DFT results

At the ωB97X-D3(BJ) level, the product complex of the gas-phase protolysis CoCp2 + CH3OH → Co(CH3O)Cp + CpH (total electron spin 1/2) shows an entropy difference ΔS vs. free reactants (298 K, 1 bar) of -160.2 J/(mol K), a net Hirshfeld charge on the first reactant moiety of 0.21 e and an α minus β electron population on the first reactant's atoms of 0.93.
According to ωB97X-D3(BJ), the entrance-channel complex of the gas-phase RhCl(CO) + NH3 → RhH(NH2)Cl(CO) oxidative addition (2S+1 = 3) has an entropy difference ΔS vs. free reactants (298 K, 1 bar) of -116.0 J/(mol K), a net Hirshfeld charge on the first reactant moiety of -0.18 e and an α minus β electron population on the first reactant's atoms of 1.90.
At the ωB97X-D3(BJ) level, the reactant complex of the gas-phase abstraction MoH2Cp2 + CH3 → MoHCp2 + CH4 (total electron spin 1/2) shows an entropy difference ΔS vs. free reactants (298 K, 1 bar) of -91.7 J/(mol K), a net Hirshfeld charge on the first reactant moiety of 0.01 e and an α minus β electron population on the first reactant's atoms of 0.01.
At the ωB97X-D3(BJ) (ωB97X-V for some structures) level, an intermediate in the gas-phase ligand-exchange reaction MoOF4 + AlH3 → MoH(O)F3 + AlH2F (spin multiplicity 1, containing both the breaking and the forming bonds) shows an entropy difference ΔS vs. free reactants (298 K, 1 bar) of -138.6 J/(mol K).
According to ωB97X-D3(BJ), the reactant complex of the gas-phase reaction HfCpCl3 + SiH3NHSiH3 → Hf(N(SiH3)2)CpCl2 + HCl (singlet; second reactant: a molecular model of an imide bridge; surface modeled: silicon nitride) has an entropy difference ΔS vs. free reactants (298 K, 1 bar) of -214.0 J/(mol K) and a net Hirshfeld charge on the first reactant moiety of -0.05 e.
At the ωB97X-D3(BJ) level, an intermediate of the gas-phase ligand exchange MoOF4 + AlI3 → MoOF3I + AlFI2 (singlet, with both the old and the new bonds, off the path) shows an entropy difference ΔS vs. free reactants (298 K, 1 bar) of -167.8 J/(mol K) and a net Hirshfeld charge on the first reactant moiety of 0.10 e.
At the ωB97X-D3(BJ) level, the entrance-channel complex of the gas-phase PtCl2(CO) + CH3CH2I → Pt(C2H5)Cl2I(CO) oxidative addition (spin multiplicity 1) shows an entropy difference ΔS vs. free reactants (298 K, 1 bar) of -167.8 J/(mol K) and a net Hirshfeld charge on the first reactant moiety of -0.29 e.
According to ωB97X-D3(BJ), an intermediate in the gas-phase ligand-exchange reaction NbBr5 + BH3 → NbHBr4 + BH2Br (spin multiplicity 1, containing both the breaking and the forming bonds) has an entropy difference ΔS vs. free reactants (298 K, 1 bar) of -146.9 J/(mol K), a r_Nb–B (extra reactant–reactant bond) of 2.74 Å, a Mayer bond order (MBO) of the additional Nb–B bond linking the reactants of 0.22 and a net Hirshfeld charge on the first reactant moiety of 0.23 e.
At the ωB97X-D3(BJ) level, the entrance-channel complex of the gas-phase Ru(CO)4 + NH3 → RuH(NH2)(CO)4 oxidative addition (spin multiplicity 1) shows an entropy difference ΔS vs. free reactants (298 K, 1 bar) of -151.3 J/(mol K) and a net Hirshfeld charge on the first reactant moiety of -0.26 e.
At the ωB97X-D3(BJ) level, the prereaction complex for gas-phase formation of Al(NH2NH)Cl2 and HCl from AlCl3 and N2H4 by protonolysis (spin multiplicity 1) shows an entropy difference ΔS vs. free reactants (298 K, 1 bar) of -154.0 J/(mol K) and a net Hirshfeld charge on the first reactant moiety of -0.33 e.
At the ωB97X-D3(BJ) level, the entrance-channel complex of the gas-phase RuCl2(CO)3 + AlH3 → RuHCl(CO)3 + AlH2Cl exchange reaction (spin multiplicity 1) shows an entropy difference ΔS vs. free reactants (298 K, 1 bar) of -141.2 J/(mol K) and a net Hirshfeld charge on the first reactant moiety of 0.33 e.
According to ωB97X-D3(BJ), the reactant complex (RC) for the addition reaction MoOCl4 + NH3 → Mo(NH2)(OH)Cl4 in the gas phase (spin multiplicity 1) has an entropy difference ΔS vs. free reactants (298 K, 1 bar) of -136.6 J/(mol K) and a net Hirshfeld charge on the first reactant moiety of -0.25 e.
At the ωB97X-D3(BJ) level, the entrance-channel complex of the gas-phase WO2Cl2 + Al(CH3)3 → WO2(CH3)Cl + Al(CH3)2Cl exchange reaction (spin multiplicity 1) shows an entropy difference ΔS vs. free reactants (298 K, 1 bar) of -189.7 J/(mol K), a r_O–Al (extra reactant–reactant bond) of 1.91 Å, a Mayer bond order (MBO) of the additional O–Al bond linking the reactants of 0.53 and a net Hirshfeld charge on the first reactant moiety of 0.05 e.
At the ωB97X-D3(BJ) level, the product complex of the gas-phase protolysis Cu(dmap)2 + HCl → Cu(dmap)Cl + Hdmap (doublet; Hdmap: 1-dimethylamino-2-propanol, dmap: 1-dimethylamino-2-propoxide) shows an entropy difference ΔS vs. free reactants (298 K, 1 bar) of -143.5 J/(mol K), a net Hirshfeld charge on the first reactant moiety of 0.28 e and an α minus β electron population on the first reactant's atoms of 0.94.
According to ωB97X-D3(BJ), an intermediate in the homogeneous gas-phase conversion of RhCl(PF3)2 and N2H4 into Rh(NH2NH)(PF3)2 and HCl via protolysis (total spin 0, its only reacting bonds being the reactant-side H-N and the product-side Rh-N) has an entropy difference ΔS vs. free reactants (298 K, 1 bar) of -172.8 J/(mol K), a r_Cl–H (extra reactant–reactant bond) of 2.00 Å, a Mayer bond order (MBO) of the additional Cl–H bond linking the reactants of 0.26 and a net Hirshfeld charge on the first reactant moiety of -0.32 e.
At the ωB97X-D3(BJ) level, the reactant complex of the gas-phase oxidative addition Mo(CH2CHCH2)Cp(CO) + SiH4 → MoH(CH2CHCH2)(SiH3)Cp(CO) (spin multiplicity 1) shows an entropy difference ΔS vs. free reactants (298 K, 1 bar) of -111.8 J/(mol K) and a net Hirshfeld charge on the first reactant moiety of 0.01 e.
At the ωB97X-D3(BJ) level, the entrance-channel complex of the gas-phase MoO2Br2 + AlH(CH3)2 → MoH(O)2Br + Al(CH3)2Br exchange reaction (spin multiplicity 1) shows an entropy difference ΔS vs. free reactants (298 K, 1 bar) of -182.7 J/(mol K), a r_Mo–Al (extra reactant–reactant bond) of 2.85 Å, a Mayer bond order (MBO) of the additional Mo–Al bond linking the reactants of 0.18, a r_O–Al (extra reactant–reactant bond) of 1.95 Å, a Mayer bond order (MBO) of the additional O–Al bond linking the reactants of 0.48 and a net Hirshfeld charge on the first reactant moiety of 0.09 e.
According to ωB97X-D3(BJ) (ωB97X-V for some structures), the post-reactive complex for MoOCl4 + Zn(C2H5)2 → MoO(C2H5)Cl3 + Zn(C2H5)Cl (ligand exchange, gas phase) (spin multiplicity 1) has an entropy difference ΔS vs. free reactants (298 K, 1 bar) of -174.4 J/(mol K).
At the ωB97X-D3(BJ) level, the reactant complex of the gas-phase oxidative addition MoCl4 + CH3OH → MoH(CH3O)Cl4 (triplet) shows an entropy difference ΔS vs. free reactants (298 K, 1 bar) of -145.3 J/(mol K), a net Hirshfeld charge on the first reactant moiety of -0.19 e and an α minus β electron population on the first reactant's atoms of 1.96.
According to ωB97X-D3(BJ), the entrance-channel complex of the gas-phase MoCl4 + Si2H6 → Mo(SiH3)2Cl4 oxidative addition (2S+1 = 3) has an entropy difference ΔS vs. free reactants (298 K, 1 bar) of -142.0 J/(mol K), a r_Mo–H (extra reactant–reactant bond) of 1.99 Å, a Mayer bond order (MBO) of the additional Mo–H bond linking the reactants of 0.24, a net Hirshfeld charge on the first reactant moiety of -0.04 e and an α minus β electron population on the first reactant's atoms of 1.97.
According to ωB97X-D3(BJ), an intermediate in the gas-phase ligand-exchange reaction TiI4 + Al(C2H5)3 → Ti(C2H5)I3 + Al(C2H5)2I (spin multiplicity 1, containing both the breaking and the forming bonds) has an entropy difference ΔS vs. free reactants (298 K, 1 bar) of -196.6 J/(mol K), a r_Ti–Al (extra reactant–reactant bond) of 2.65 Å, a Mayer bond order (MBO) of the additional Ti–Al bond linking the reactants of 0.24, a r_Ti–C (extra reactant–reactant bond) of 2.50 Å, a Mayer bond order (MBO) of the additional Ti–C bond linking the reactants of 0.44 and a net Hirshfeld charge on the first reactant moiety of -0.09 e.
At the ωB97X-D3(BJ) level, the post-reactive complex for Ga(C2H5)3 + Si2H6 → GaH(C2H5)2 + CH3CH2SiH2SiH3 (ligand exchange, gas phase) (spin multiplicity 1) shows an entropy difference ΔS vs. free reactants (298 K, 1 bar) of -162.3 J/(mol K), a r_Ga–H (extra reactant–reactant bond) of 2.04 Å, a Mayer bond order (MBO) of the additional Ga–H bond linking the reactants of 0.15 and a net Hirshfeld charge on the first reactant moiety of 0.02 e.
At the ωB97X-D3(BJ) level, the post-reactive complex for ScCl3 + AlI3 → ScCl2I + AlClI2 (ligand exchange, gas phase) (spin multiplicity 1) shows an entropy difference ΔS vs. free reactants (298 K, 1 bar) of -168.5 J/(mol K), a r_Cl–Al (extra reactant–reactant bond) of 2.26 Å, a Mayer bond order (MBO) of the additional Cl–Al bond linking the reactants of 0.68 and a net Hirshfeld charge on the first reactant moiety of 0.11 e.
At the ωB97X-D3(BJ) level, the entrance-channel complex of the gas-phase Al(CH3)2Cl + CH3 → Al(CH3)2 + CH3Cl abstraction (total electron spin 1/2) shows an entropy difference ΔS vs. free reactants (298 K, 1 bar) of -125.5 J/(mol K), a r_Al–C (extra reactant–reactant bond) of 2.44 Å, a Mayer bond order (MBO) of the additional Al–C bond linking the reactants of 0.39, a net Hirshfeld charge on the first reactant moiety of -0.17 e and an α minus β electron population on the first reactant's atoms of 0.20.